First-principles data

Within strained cells' levels (r2SCAN, without spin-orbit coupling), Na3AlP2 [Ibam] is found to have a deformation potential constant for holes of 1.4 eV.
ZnSc2S4 [Fd-3m] was studied in strained cells' levels (r2SCAN, without spin-orbit coupling), where its deformation potential constant for holes equals 1.0 eV.